formula, symmetry, theory, r2SCAN electronic dielectric constant
Zr7Ba2O16, R-3, DFT (r2SCAN), 4.60
MgSc2O4, Fd-3m, DFT (r2SCAN), 3.71
CaCs2H4, I4/mmm, DFT (r2SCAN), 3.02
CuDyOSe, P4/nmm, DFT (r2SCAN), 7.04